Relaxed structures from a DFT study of Nb on Si's site at the threading edge (a-type) dislocation in SiC (P63mc)

They can include metastable forms and reference structures, such as a clean host or a free molecule. Learned potentials proposed many of the starting structures, and made any amorphous part.

The defect in the perfect supercell (C240NbSi239, charge -1, net moment 2 μB), relaxed in r2SCAN:
480
Lattice="15.3883 -15.992 0 15.3883 15.992 0 0 0 10.0766" pbc="T T T"
Si 13.81 -13.29 0.005
Si 16.967 -13.29 0.004
Si 12.297 -10.637 0
Si 18.48 -10.637 0
Si 10.767 -7.986 -0.001
Si 20.01 -7.986 -0.001
Si 3.13 0.016 0.004
Si 6.183 0 0
Si 18.462 0 -0.001
Si 21.533 0 -0.001
Si 24.594 0 0
Si 27.648 0.016 0.005
Si 20.01 7.986 -0.001
Si 12.297 10.636 0
Si 18.48 10.636 0
Si 13.838 13.273 0.004
Si 16.939 13.273 0.004
C 13.845 -13.318 1.894
C 16.931 -13.318 1.894
C 12.307 -10.651 1.889
C 15.388 -10.655 1.886
C 18.47 -10.651 1.889
C 7.695 -7.996 1.888
C 10.771 -7.991 1.888
C 13.85 -7.991 1.888
C 16.927 -7.991 1.888
C 20.006 -7.991 1.888
C 6.159 -5.333 1.888
C 9.235 -5.329 1.888
C 12.312 -5.328 1.888
C 15.388 -5.328 1.888
C 18.465 -5.328 1.888
C 21.542 -5.329 1.888
C 24.618 -5.333 1.888
C 4.622 -2.668 1.885
C 7.698 -2.666 1.888
C 10.774 -2.665 1.888
C 13.85 -2.664 1.888
C 16.927 -2.664 1.888
C 20.003 -2.665 1.888
C 23.079 -2.666 1.888
C 26.155 -2.669 1.886
C 0 0 1.949
C 3.088 -0.001 1.894
C 6.166 -0.002 1.889
C 9.239 -0.001 1.888
C 12.313 0 1.888
C 15.389 0 1.888
C 18.463 0 1.888
C 21.538 -0.001 1.888
C 24.611 -0.002 1.889
C 27.689 -0.001 1.894
C 4.621 2.668 1.886
C 7.697 2.665 1.888
C 10.774 2.664 1.888
C 13.85 2.665 1.888
C 16.927 2.665 1.888
C 20.003 2.664 1.888
C 23.08 2.665 1.888
C 26.156 2.667 1.887
C 6.157 5.333 1.888
C 9.233 5.329 1.888
C 12.31 5.328 1.888
C 15.389 5.329 1.888
C 18.467 5.328 1.888
C 21.544 5.329 1.888
C 24.62 5.333 1.888
C 7.693 7.996 1.888
C 10.769 7.991 1.888
C 13.848 7.992 1.888
C 16.929 7.992 1.888
C 20.009 7.991 1.888
C 12.304 10.652 1.889
C 15.389 10.655 1.886
C 18.473 10.652 1.889
C 13.844 13.318 1.894
C 16.933 13.318 1.894
Si 15.389 -14.234 2.517
Si 13.849 -11.547 2.518
Si 16.928 -11.546 2.518
Si 9.234 -8.884 2.519
Si 12.31 -8.88 2.52
Si 15.389 -8.883 2.518
Si 18.467 -8.88 2.52
Si 21.543 -8.884 2.519
Si 7.696 -6.219 2.519
Si 10.772 -6.217 2.519
Si 13.85 -6.218 2.519
Si 16.927 -6.217 2.519
Si 20.005 -6.217 2.519
Si 23.081 -6.219 2.519
Si 6.157 -3.554 2.518
Si 9.234 -3.553 2.519
Si 12.312 -3.553 2.519
Si 15.388 -3.553 2.519
Si 18.465 -3.553 2.519
Si 21.543 -3.553 2.519
Si 24.62 -3.554 2.518
Si 1.523 -0.88 2.517
Si 4.62 -0.89 2.518
Si 7.698 -0.889 2.52
Si 10.774 -0.888 2.519
Si 13.851 -0.888 2.519
Si 16.927 -0.888 2.519
Si 20.003 -0.888 2.519
Si 23.079 -0.889 2.52
Si 26.157 -0.89 2.518
Si 29.254 -0.88 2.517
Si 3.077 1.776 2.518
Si 6.155 1.776 2.518
Si 9.234 1.776 2.519
Si 12.311 1.777 2.519
Si 15.389 1.777 2.519
Si 18.466 1.777 2.519
Si 21.543 1.776 2.519
Si 24.622 1.775 2.518
Si 27.7 1.776 2.518
Si 4.616 4.443 2.518
Si 7.693 4.441 2.518
Si 10.771 4.441 2.518
Si 13.85 4.442 2.518
Si 16.928 4.442 2.518
Si 20.006 4.441 2.519
Si 23.084 4.441 2.519
Si 26.161 4.443 2.518
Si 9.231 7.105 2.519
Si 12.31 7.106 2.518
Si 15.389 7.107 2.518
Si 18.468 7.106 2.519
Si 21.546 7.105 2.519
Si 10.769 9.769 2.52
Si 13.849 9.772 2.518
Si 16.929 9.772 2.518
Si 20.008 9.769 2.52
Si 12.308 12.435 2.518
Si 15.389 12.438 2.517
Si 18.469 12.435 2.518
C 15.389 -14.207 4.432
C 13.849 -11.538 4.41
C 16.928 -11.538 4.409
C 9.235 -8.884 4.414
C 12.31 -8.878 4.414
C 15.389 -8.878 4.413
C 18.467 -8.878 4.413
C 21.542 -8.884 4.413
C 7.698 -6.22 4.413
C 10.773 -6.216 4.413
C 13.85 -6.215 4.413
C 16.927 -6.215 4.413
C 20.004 -6.216 4.413
C 23.079 -6.22 4.413
C 6.161 -3.557 4.413
C 9.236 -3.553 4.413
C 12.312 -3.552 4.413
C 15.389 -3.552 4.413
C 18.465 -3.552 4.413
C 21.541 -3.553 4.413
C 24.616 -3.557 4.413
C 1.546 -0.893 4.432
C 4.627 -0.894 4.409
C 7.701 -0.89 4.413
C 10.776 -0.888 4.413
C 13.851 -0.888 4.413
C 16.926 -0.888 4.413
C 20.001 -0.889 4.413
C 23.076 -0.89 4.414
C 26.15 -0.894 4.41
C 29.231 -0.893 4.432
C 3.079 1.777 4.413
C 6.157 1.776 4.413
C 9.235 1.776 4.413
C 12.312 1.777 4.413
C 15.389 1.777 4.413
C 18.465 1.777 4.413
C 21.542 1.776 4.414
C 24.62 1.776 4.414
C 27.698 1.777 4.413
C 4.616 4.444 4.414
C 7.693 4.441 4.413
C 10.771 4.441 4.413
C 13.85 4.441 4.413
C 16.927 4.441 4.413
C 20.006 4.441 4.413
C 23.084 4.441 4.414
C 26.161 4.443 4.414
C 9.23 7.105 4.413
C 12.309 7.106 4.413
C 15.389 7.106 4.413
C 18.468 7.106 4.413
C 21.547 7.105 4.413
C 10.767 9.768 4.413
C 13.848 9.77 4.413
C 16.929 9.77 4.413
C 20.01 9.768 4.413
C 12.301 12.431 4.409
C 15.389 12.435 4.413
C 18.476 12.431 4.409
Si 13.851 -13.318 5.034
Si 16.926 -13.318 5.033
Si 12.312 -10.657 5.037
Si 15.389 -10.658 5.038
Si 18.465 -10.657 5.036
Si 7.697 -7.997 5.037
Si 10.773 -7.993 5.037
Si 13.85 -7.993 5.037
Si 16.927 -7.993 5.037
Si 20.004 -7.993 5.037
Si 6.158 -5.332 5.037
Si 9.235 -5.33 5.037
Si 12.312 -5.329 5.037
Si 15.388 -5.329 5.037
Si 18.465 -5.329 5.037
Si 21.543 -5.33 5.037
Si 24.619 -5.332 5.037
Si 4.62 -2.667 5.038
Si 7.696 -2.666 5.037
Si 10.773 -2.665 5.037
Si 13.85 -2.664 5.037
Si 16.927 -2.664 5.037
Si 20.004 -2.665 5.037
Si 23.081 -2.666 5.037
Si 26.157 -2.668 5.038
Si 3.085 -0.006 5.033
Si 6.159 -0.003 5.036
Si 9.236 -0.001 5.037
Si 12.312 0 5.037
Si 15.389 0 5.037
Si 18.465 0 5.037
Si 21.541 -0.001 5.037
Si 24.619 -0.003 5.037
Si 27.692 -0.006 5.033
Si 4.613 2.663 5.039
Si 7.693 2.664 5.037
Si 10.772 2.665 5.037
Si 13.85 2.666 5.037
Si 16.927 2.666 5.037
Si 20.006 2.665 5.037
Si 23.084 2.663 5.038
Si 26.164 2.663 5.039
Si 6.153 5.33 5.037
Si 9.231 5.329 5.037
Si 12.31 5.33 5.037
Si 15.389 5.331 5.037
Si 18.467 5.33 5.037
Si 21.546 5.329 5.037
Si 24.624 5.33 5.037
Si 7.692 7.995 5.037
Si 10.769 7.994 5.037
Si 13.849 7.996 5.037
Si 16.928 7.996 5.037
Si 20.008 7.994 5.037
Si 12.307 10.659 5.036
Si 15.389 10.664 5.039
Si 18.47 10.659 5.036
Si 13.841 13.322 5.033
Si 16.936 13.322 5.033
Si 0 -0.001 5.068
C 13.842 -13.303 6.91
C 16.935 -13.303 6.91
C 12.306 -10.65 6.924
C 15.388 -10.656 6.927
C 18.47 -10.65 6.924
C 7.695 -7.996 6.926
C 10.771 -7.99 6.925
C 13.849 -7.991 6.926
C 16.928 -7.991 6.926
C 20.006 -7.99 6.925
C 6.159 -5.333 6.926
C 9.235 -5.329 6.926
C 12.312 -5.328 6.926
C 15.389 -5.328 6.926
C 18.465 -5.328 6.926
C 21.543 -5.329 6.926
C 24.618 -5.333 6.926
C 4.621 -2.668 6.927
C 7.698 -2.666 6.926
C 10.774 -2.665 6.926
C 13.851 -2.664 6.926
C 16.927 -2.664 6.926
C 20.003 -2.665 6.926
C 23.079 -2.666 6.926
C 26.156 -2.668 6.927
C 3.103 -0.006 6.91
C 6.167 -0.001 6.923
C 9.24 -0.001 6.925
C 12.314 0 6.926
C 15.389 0 6.926
C 18.463 0 6.926
C 21.537 -0.001 6.925
C 24.61 -0.002 6.924
C 27.675 -0.006 6.91
C 4.62 2.667 6.929
C 7.697 2.665 6.926
C 10.774 2.664 6.926
C 13.85 2.664 6.926
C 16.927 2.664 6.926
C 20.003 2.664 6.926
C 23.08 2.665 6.926
C 26.157 2.667 6.929
C 6.157 5.333 6.926
C 9.233 5.329 6.925
C 12.31 5.328 6.926
C 15.389 5.328 6.926
C 18.467 5.328 6.926
C 21.544 5.328 6.926
C 24.62 5.333 6.926
C 7.693 7.996 6.926
C 10.768 7.99 6.925
C 13.849 7.992 6.926
C 16.929 7.992 6.926
C 20.009 7.99 6.925
C 12.304 10.651 6.923
C 15.389 10.656 6.929
C 18.473 10.651 6.923
C 13.833 13.307 6.91
C 16.944 13.307 6.91
C 0 0 7.005
Si 12.307 -12.427 7.561
Si 15.388 -12.442 7.556
Si 18.47 -12.427 7.561
Si 10.77 -9.767 7.557
Si 13.849 -9.771 7.557
Si 16.928 -9.771 7.556
Si 20.007 -9.767 7.557
Si 9.233 -7.105 7.557
Si 12.311 -7.105 7.557
Si 15.389 -7.106 7.557
Si 18.466 -7.105 7.557
Si 21.544 -7.105 7.557
Si 4.618 -4.444 7.556
Si 7.695 -4.442 7.557
Si 10.773 -4.441 7.557
Si 13.85 -4.441 7.557
Si 16.927 -4.441 7.557
Si 20.004 -4.441 7.557
Si 23.082 -4.442 7.557
Si 26.159 -4.444 7.556
Si 3.074 -1.775 7.556
Si 6.157 -1.777 7.556
Si 9.235 -1.777 7.557
Si 12.312 -1.776 7.557
Si 15.389 -1.776 7.557
Si 18.465 -1.777 7.557
Si 21.542 -1.777 7.557
Si 24.62 -1.777 7.557
Si 27.703 -1.775 7.556
Si 1.595 0.921 7.554
Si 4.628 0.886 7.561
Si 7.7 0.887 7.557
Si 10.775 0.888 7.557
Si 13.851 0.888 7.557
Si 16.926 0.888 7.557
Si 20.002 0.888 7.557
Si 23.077 0.887 7.557
Si 26.149 0.886 7.561
Si 29.182 0.92 7.555
Si 6.157 3.554 7.558
Si 9.233 3.552 7.557
Si 12.311 3.553 7.557
Si 15.389 3.553 7.557
Si 18.466 3.553 7.557
Si 21.544 3.552 7.557
Si 24.62 3.554 7.558
Si 7.694 6.219 7.557
Si 10.77 6.216 7.557
Si 13.849 6.217 7.557
Si 16.928 6.217 7.557
Si 20.007 6.216 7.557
Si 23.083 6.219 7.557
Si 9.232 8.883 7.557
Si 12.307 8.879 7.557
Si 15.389 8.882 7.558
Si 18.47 8.879 7.557
Si 21.545 8.883 7.557
Si 13.842 11.54 7.56
Si 16.935 11.54 7.56
Si 15.389 14.149 7.554
C 1.773 1.023 9.381
C 29.005 1.023 9.382
C 15.389 13.945 9.381
C 12.28 -12.388 9.453
C 15.388 -12.438 9.453
C 18.497 -12.388 9.453
C 10.76 -9.753 9.451
C 13.848 -9.764 9.452
C 16.929 -9.764 9.452
C 20.017 -9.753 9.451
C 9.23 -7.101 9.452
C 12.31 -7.103 9.452
C 15.389 -7.102 9.452
C 18.467 -7.103 9.452
C 21.547 -7.101 9.451
C 4.622 -4.448 9.451
C 7.697 -4.442 9.451
C 10.773 -4.441 9.452
C 13.85 -4.44 9.452
C 16.927 -4.44 9.452
C 20.004 -4.441 9.452
C 23.08 -4.442 9.451
C 26.155 -4.448 9.451
C 3.078 -1.777 9.452
C 6.163 -1.778 9.451
C 9.238 -1.777 9.452
C 12.313 -1.776 9.452
C 15.389 -1.776 9.452
C 18.464 -1.776 9.452
C 21.539 -1.777 9.452
C 24.614 -1.779 9.451
C 27.7 -1.777 9.452
C 4.676 0.89 9.453
C 7.717 0.889 9.451
C 10.781 0.888 9.451
C 13.852 0.888 9.451
C 16.925 0.888 9.451
C 19.996 0.888 9.452
C 23.06 0.889 9.451
C 26.102 0.89 9.453
C 6.167 3.56 9.452
C 9.238 3.553 9.451
C 12.313 3.551 9.451
C 15.389 3.551 9.451
C 18.464 3.551 9.451
C 21.539 3.552 9.452
C 24.61 3.56 9.452
C 7.698 6.221 9.451
C 10.77 6.211 9.451
C 13.849 6.212 9.451
C 16.928 6.212 9.451
C 20.007 6.211 9.451
C 23.079 6.221 9.452
C 9.232 8.882 9.452
C 12.301 8.863 9.451
C 15.389 8.87 9.451
C 18.476 8.863 9.451
C 21.545 8.882 9.452
C 13.822 11.497 9.453
C 16.955 11.497 9.453
Nb 0.001 0 9.81
Si 15.388 -10.661 10.074
Si 7.694 -7.995 10.075
Si 13.85 -7.993 10.075
Si 16.927 -7.993 10.075
Si 6.157 -5.331 10.075
Si 9.232 -5.327 10.075
Si 12.311 -5.329 10.075
Si 15.389 -5.329 10.075
Si 18.466 -5.329 10.075
Si 21.545 -5.328 10.075
Si 24.62 -5.331 10.075
Si 4.617 -2.666 10.073
Si 7.696 -2.666 10.075
Si 10.774 -2.665 10.075
Si 13.85 -2.665 10.075
Si 16.927 -2.665 10.075
Si 20.003 -2.665 10.075
Si 23.081 -2.666 10.075
Si 26.161 -2.666 10.073
Si 9.244 0 10.075
Si 12.315 0 10.075
Si 15.389 0 10.075
Si 4.626 2.671 10.073
Si 7.7 2.665 10.075
Si 10.774 2.664 10.075
Si 13.85 2.664 10.075
Si 16.927 2.664 10.075
Si 20.003 2.664 10.075
Si 23.077 2.665 10.075
Si 26.151 2.671 10.073
Si 6.159 5.335 10.075
Si 9.233 5.328 10.075
Si 12.31 5.328 10.075
Si 15.389 5.328 10.075
Si 18.467 5.328 10.075
Si 21.544 5.328 10.075
Si 24.618 5.335 10.075
Si 7.695 7.997 10.075
Si 10.767 7.986 10.075
Si 13.848 7.989 10.075
Si 16.929 7.989 10.075
Si 15.389 10.649 10.072

The defect in the perfect supercell (C240NbSi239, charge -1, net moment 2 μB), relaxed in r2SCAN:
480
Lattice="15.3883 -15.992 0 15.3883 15.992 0 0 0 10.0766" pbc="T T T"
Si 16.927 -13.322 0.039
Si 3.082 -0.003 0.04
Si 15.384 15.989 0.04
C 13.849 -13.327 1.886
C 16.927 -13.299 1.926
C 12.311 -10.66 1.888
C 15.384 -10.651 1.882
C 18.47 -10.651 1.883
C 7.696 -7.999 1.887
C 10.773 -7.996 1.887
C 13.848 -7.99 1.886
C 16.927 -7.99 1.885
C 20.007 -7.99 1.886
C 6.159 -5.336 1.886
C 9.235 -5.332 1.886
C 12.311 -5.328 1.886
C 15.388 -5.327 1.886
C 18.466 -5.327 1.886
C 21.543 -5.328 1.886
C 24.619 -5.332 1.886
C 4.623 -2.675 1.883
C 7.699 -2.668 1.886
C 10.774 -2.665 1.886
C 13.851 -2.663 1.886
C 16.927 -2.663 1.886
C 20.004 -2.663 1.886
C 23.08 -2.665 1.886
C 26.155 -2.668 1.885
C 3.102 -0.015 1.927
C 6.166 -0.002 1.883
C 9.239 0 1.886
C 12.314 0.001 1.886
C 15.389 0.001 1.886
C 18.465 0.001 1.886
C 21.541 0.001 1.886
C 24.615 0 1.886
C 27.688 -0.002 1.883
C 30.753 -0.015 1.927
C 4.617 2.665 1.886
C 7.695 2.665 1.888
C 10.773 2.665 1.887
C 13.85 2.666 1.887
C 16.927 2.666 1.887
C 20.004 2.666 1.887
C 23.081 2.665 1.887
C 26.159 2.665 1.888
C 6.155 5.332 1.888
C 9.232 5.329 1.887
C 12.31 5.33 1.887
C 15.388 5.33 1.887
C 18.466 5.33 1.887
C 21.544 5.33 1.887
C 24.622 5.329 1.887
C 7.693 7.996 1.887
C 10.77 7.993 1.887
C 13.849 7.994 1.887
C 16.927 7.995 1.887
C 20.006 7.994 1.887
C 12.307 10.656 1.886
C 15.387 10.659 1.888
C 18.467 10.659 1.888
C 13.843 13.317 1.883
C 16.927 13.325 1.887
Si 15.388 -14.216 2.529
Si 13.853 -11.551 2.518
Si 16.927 -11.529 2.524
Si 9.235 -8.886 2.518
Si 12.312 -8.885 2.518
Si 15.387 -8.88 2.516
Si 18.467 -8.88 2.516
Si 21.542 -8.885 2.518
Si 7.697 -6.222 2.518
Si 10.773 -6.22 2.517
Si 13.849 -6.216 2.517
Si 16.927 -6.217 2.517
Si 20.005 -6.216 2.517
Si 23.081 -6.22 2.517
Si 6.159 -3.558 2.517
Si 9.235 -3.555 2.517
Si 12.311 -3.552 2.517
Si 15.389 -3.552 2.517
Si 18.466 -3.552 2.517
Si 21.543 -3.553 2.517
Si 24.619 -3.555 2.517
Si 1.539 -0.889 2.529
Si 4.635 -0.9 2.524
Si 7.699 -0.89 2.517
Si 10.774 -0.888 2.517
Si 13.851 -0.887 2.517
Si 16.927 -0.887 2.517
Si 20.004 -0.887 2.517
Si 23.08 -0.888 2.517
Si 26.155 -0.89 2.516
Si 29.219 -0.9 2.524
Si 3.078 1.776 2.529
Si 6.153 1.774 2.518
Si 9.232 1.776 2.518
Si 12.311 1.777 2.518
Si 15.388 1.778 2.518
Si 18.466 1.778 2.518
Si 21.544 1.777 2.518
Si 24.622 1.776 2.518
Si 27.701 1.774 2.518
Si 4.613 4.441 2.518
Si 7.692 4.44 2.518
Si 10.771 4.442 2.518
Si 13.849 4.443 2.518
Si 16.927 4.443 2.518
Si 20.005 4.443 2.518
Si 23.084 4.442 2.518
Si 26.163 4.44 2.518
Si 9.231 7.106 2.518
Si 12.31 7.107 2.518
Si 15.388 7.108 2.518
Si 18.466 7.108 2.518
Si 21.545 7.107 2.518
Si 10.769 9.77 2.518
Si 13.849 9.773 2.518
Si 16.927 9.774 2.519
Si 20.006 9.773 2.518
Si 12.307 12.434 2.517
Si 15.387 12.44 2.518
Si 18.467 12.44 2.518
C 15.387 -14.215 4.421
C 13.851 -11.548 4.414
C 16.927 -11.512 4.399
C 9.235 -8.887 4.412
C 12.312 -8.883 4.412
C 15.386 -8.871 4.41
C 18.468 -8.871 4.41
C 21.542 -8.883 4.412
C 7.7 -6.224 4.412
C 10.775 -6.22 4.412
C 13.849 -6.213 4.411
C 16.927 -6.212 4.411
C 20.005 -6.213 4.411
C 23.079 -6.22 4.412
C 6.166 -3.564 4.411
C 9.24 -3.557 4.411
C 12.313 -3.552 4.411
C 21.541 -3.552 4.411
C 24.614 -3.557 4.411
C 15.389 -3.55 4.411
C 18.465 -3.55 4.411
C 1.539 -0.891 4.422
C 4.65 -0.909 4.399
C 7.708 -0.893 4.41
C 10.779 -0.889 4.411
C 13.852 -0.887 4.412
C 16.927 -0.886 4.412
C 20.002 -0.887 4.412
C 23.076 -0.889 4.411
C 26.146 -0.893 4.41
C 29.204 -0.909 4.399
C 3.079 1.777 4.421
C 6.157 1.774 4.414
C 9.235 1.776 4.413
C 12.312 1.778 4.412
C 15.389 1.778 4.412
C 18.465 1.778 4.412
C 21.542 1.777 4.412
C 24.619 1.776 4.413
C 27.698 1.773 4.414
C 4.614 4.444 4.414
C 7.693 4.441 4.413
C 10.772 4.442 4.413
C 13.85 4.442 4.413
C 16.927 4.443 4.413
C 20.005 4.442 4.413
C 23.083 4.442 4.413
C 26.161 4.441 4.413
C 9.23 7.105 4.412
C 12.309 7.106 4.413
C 15.388 7.107 4.413
C 18.466 7.107 4.413
C 21.545 7.106 4.413
C 10.766 9.767 4.412
C 13.847 9.77 4.413
C 16.927 9.772 4.413
C 20.007 9.77 4.413
C 12.3 12.428 4.41
C 15.385 12.437 4.415
C 18.469 12.437 4.415
Si 13.854 -13.33 5.044
Si 16.927 -13.293 5.026
Si 12.314 -10.662 5.037
Si 15.388 -10.648 5.039
Si 18.466 -10.648 5.039
Si 7.698 -7.999 5.036
Si 10.774 -7.997 5.036
Si 13.849 -7.99 5.036
Si 16.927 -7.989 5.035
Si 20.006 -7.99 5.036
Si 6.161 -5.336 5.037
Si 9.236 -5.333 5.036
Si 12.311 -5.328 5.036
Si 15.388 -5.327 5.035
Si 18.466 -5.327 5.035
Si 21.543 -5.328 5.036
Si 24.618 -5.333 5.036
Si 4.628 -2.674 5.039
Si 7.7 -2.669 5.035
Si 10.775 -2.665 5.035
Si 13.851 -2.663 5.035
Si 16.927 -2.663 5.035
Si 20.003 -2.663 5.035
Si 23.079 -2.665 5.035
Si 26.154 -2.669 5.035
Si 3.107 -0.018 5.026
Si 6.167 -0.006 5.039
Si 9.239 -0.001 5.036
Si 12.314 0.001 5.036
Si 15.389 0.002 5.036
Si 18.465 0.001 5.036
Si 21.541 0.001 5.036
Si 24.615 -0.002 5.036
Si 27.687 -0.007 5.039
Si 30.747 -0.018 5.026
Si 4.612 2.662 5.044
Si 7.692 2.663 5.037
Si 10.771 2.665 5.037
Si 13.85 2.666 5.036
Si 16.927 2.667 5.036
Si 20.005 2.666 5.036
Si 23.083 2.665 5.037
Si 26.163 2.663 5.037
Si 6.152 5.33 5.037
Si 9.23 5.328 5.037
Si 12.309 5.33 5.037
Si 15.388 5.332 5.036
Si 18.466 5.332 5.036
Si 21.545 5.33 5.037
Si 24.624 5.328 5.037
Si 7.692 7.995 5.036
Si 10.768 7.993 5.036
Si 13.848 7.996 5.037
Si 16.927 7.997 5.037
Si 20.006 7.996 5.037
Si 12.305 10.656 5.037
Si 15.387 10.663 5.038
Si 18.467 10.663 5.038
Si 13.838 13.318 5.039
Si 16.927 13.331 5.044
C 13.846 -13.325 6.93
C 16.927 -13.143 6.863
C 12.308 -10.658 6.926
C 15.369 -10.618 6.926
C 18.485 -10.619 6.926
C 7.698 -8.002 6.925
C 10.772 -7.995 6.925
C 13.842 -7.979 6.924
C 16.927 -7.982 6.923
C 20.012 -7.979 6.924
C 6.166 -5.347 6.925
C 9.237 -5.333 6.925
C 12.31 -5.324 6.924
C 15.388 -5.324 6.924
C 18.466 -5.324 6.924
C 21.545 -5.325 6.924
C 24.617 -5.334 6.924
C 4.644 -2.704 6.926
C 7.706 -2.672 6.924
C 10.777 -2.664 6.924
C 13.851 -2.662 6.924
C 16.927 -2.662 6.924
C 20.003 -2.663 6.924
C 23.078 -2.665 6.924
C 26.148 -2.672 6.923
C 3.237 -0.093 6.864
C 30.616 -0.093 6.864
C 6.202 -0.005 6.926
C 9.252 0 6.925
C 12.318 0.001 6.925
C 15.39 0.002 6.925
C 18.464 0.002 6.925
C 21.536 0.001 6.925
C 24.603 0 6.925
C 27.652 -0.006 6.926
C 4.619 2.667 6.93
C 7.699 2.666 6.926
C 10.775 2.666 6.925
C 13.851 2.666 6.925
C 16.927 2.666 6.925
C 20.003 2.666 6.925
C 23.079 2.666 6.925
C 26.155 2.666 6.926
C 6.158 5.334 6.926
C 9.234 5.329 6.925
C 12.311 5.329 6.925
C 15.389 5.33 6.925
C 18.466 5.33 6.925
C 21.543 5.329 6.925
C 24.621 5.329 6.925
C 7.694 7.997 6.925
C 10.768 7.99 6.925
C 13.848 7.992 6.926
C 16.927 7.993 6.926
C 20.006 7.992 6.926
C 12.3 10.645 6.925
C 15.386 10.655 6.926
C 18.468 10.655 6.926
C 13.822 13.288 6.926
C 16.927 13.322 6.93
Si 15.386 -12.4 7.547
Si 18.468 -12.4 7.547
Si 3.109 -1.799 7.548
Si 4.651 0.871 7.548
Si 29.203 0.871 7.547
Si 15.356 14.193 7.548
Si 12.312 -12.439 7.557
Si 10.772 -9.773 7.556
Si 13.841 -9.754 7.556
Si 16.927 -9.76 7.554
Si 20.013 -9.754 7.556
Si 9.234 -7.11 7.556
Si 12.308 -7.1 7.556
Si 15.387 -7.102 7.554
Si 18.468 -7.102 7.554
Si 21.547 -7.1 7.555
Si 4.628 -4.46 7.557
Si 7.698 -4.447 7.555
Si 10.772 -4.44 7.555
Si 13.849 -4.439 7.555
Si 16.927 -4.439 7.555
Si 20.005 -4.439 7.555
Si 23.082 -4.44 7.555
Si 26.156 -4.447 7.555
Si 6.166 -1.784 7.554
Si 9.238 -1.777 7.555
Si 12.313 -1.775 7.555
Si 15.389 -1.775 7.555
Si 18.465 -1.775 7.555
Si 21.541 -1.776 7.555
Si 24.616 -1.777 7.555
Si 27.688 -1.784 7.554
Nb 1.539 0.888 7.615
Si 7.714 0.887 7.556
Si 10.78 0.889 7.556
Si 13.852 0.889 7.556
Si 16.927 0.89 7.556
Si 20.002 0.889 7.556
Si 23.074 0.888 7.556
Si 26.14 0.887 7.556
Si 6.154 3.553 7.557
Si 9.233 3.553 7.556
Si 12.311 3.554 7.556
Si 15.389 3.554 7.556
Si 18.466 3.554 7.556
Si 21.543 3.554 7.556
Si 24.621 3.553 7.556
Si 7.694 6.219 7.556
Si 10.77 6.216 7.556
Si 13.849 6.218 7.556
Si 16.927 6.219 7.556
Si 20.005 6.218 7.556
Si 23.084 6.216 7.556
Si 9.232 8.882 7.556
Si 12.306 8.876 7.556
Si 15.388 8.883 7.556
Si 18.466 8.883 7.556
Si 21.549 8.877 7.556
Si 13.838 11.532 7.556
Si 16.927 11.55 7.558
C 16.927 -9.767 9.449
C 15.387 -7.103 9.45
C 18.467 -7.103 9.45
C 13.849 -4.44 9.45
C 16.927 -4.439 9.45
C 20.005 -4.44 9.45
C 26.158 -4.445 9.45
C 6.16 -1.78 9.45
C 9.236 -1.777 9.45
C 24.618 -1.777 9.45
C 27.694 -1.78 9.45
C 12.309 -12.437 9.452
C 15.389 -12.432 9.451
C 18.465 -12.432 9.451
C 10.77 -9.772 9.451
C 13.845 -9.766 9.45
C 20.009 -9.766 9.45
C 9.233 -7.108 9.451
C 12.308 -7.103 9.45
C 21.546 -7.104 9.45
C 4.62 -4.451 9.451
C 7.696 -4.445 9.45
C 10.772 -4.441 9.45
C 23.082 -4.441 9.45
C 3.083 -1.78 9.451
C 12.312 -1.775 9.45
C 15.389 -1.775 9.45
C 18.465 -1.775 9.45
C 21.542 -1.776 9.45
C 4.621 0.884 9.451
C 7.702 0.889 9.451
C 10.777 0.889 9.451
C 13.852 0.889 9.45
C 16.927 0.889 9.45
C 20.003 0.889 9.45
C 23.078 0.889 9.451
C 26.152 0.889 9.45
C 29.233 0.884 9.451
C 6.157 3.555 9.452
C 9.235 3.554 9.451
C 12.312 3.553 9.451
C 15.389 3.554 9.451
C 18.465 3.554 9.451
C 21.542 3.553 9.451
C 24.619 3.554 9.451
C 7.696 6.22 9.451
C 10.772 6.217 9.451
C 13.85 6.217 9.451
C 16.927 6.217 9.451
C 20.005 6.217 9.451
C 23.082 6.217 9.451
C 9.233 8.883 9.451
C 12.309 8.879 9.451
C 15.388 8.881 9.451
C 18.466 8.881 9.451
C 21.546 8.879 9.451
C 13.846 11.541 9.451
C 16.927 11.546 9.452
C 15.383 14.212 9.451
C 1.539 0.888 9.696
Si 13.855 -13.33 10.071
Si 12.311 -10.662 10.075
Si 15.387 -10.659 10.071
Si 18.468 -10.659 10.071
Si 7.695 -7.998 10.075
Si 10.772 -7.996 10.074
Si 13.848 -7.993 10.074
Si 16.927 -7.994 10.073
Si 20.006 -7.993 10.074
Si 6.157 -5.334 10.075
Si 9.233 -5.331 10.074
Si 12.31 -5.329 10.074
Si 15.388 -5.329 10.073
Si 18.466 -5.329 10.073
Si 21.544 -5.329 10.074
Si 24.621 -5.331 10.074
Si 4.617 -2.669 10.072
Si 7.695 -2.666 10.073
Si 10.772 -2.664 10.074
Si 13.85 -2.664 10.074
Si 16.927 -2.664 10.074
Si 20.005 -2.664 10.074
Si 23.082 -2.664 10.074
Si 26.159 -2.666 10.073
Si 6.158 0 10.072
Si 9.236 0.001 10.074
Si 12.312 0.001 10.074
Si 15.389 0.001 10.074
Si 18.465 0.001 10.074
Si 21.542 0.001 10.074
Si 24.619 0.001 10.074
Si 27.697 0 10.071
Si 4.611 2.662 10.071
Si 7.693 2.665 10.075
Si 10.772 2.665 10.075
Si 13.85 2.666 10.074
Si 16.927 2.666 10.074
Si 20.004 2.666 10.074
Si 23.082 2.665 10.075
Si 26.161 2.665 10.075
Si 6.155 5.33 10.075
Si 9.232 5.329 10.075
Si 12.31 5.33 10.075
Si 15.388 5.331 10.075
Si 18.466 5.331 10.075
Si 21.544 5.33 10.075
Si 24.622 5.329 10.075
Si 7.694 7.996 10.074
Si 10.771 7.994 10.075
Si 13.849 7.995 10.075
Si 16.927 7.996 10.075
Si 20.005 7.995 10.075
Si 12.309 10.658 10.075
Si 15.388 10.661 10.075
Si 18.466 10.661 10.075
Si 13.849 13.323 10.071
Si 16.927 13.332 10.071
